Computed values

Fe2O3 (space group R-3c), -1.5% biaxial strain in the (0001) plane by rigid-ion Morse (force field) => E(ε) − E(0) 5.514 meV atom⁻¹, mean in-plane stress (negative in compression) -6.290 GPa
CsNaGe2Br6 (space group Pm) by r2SCAN => calculated band-gap energy 3.35 eV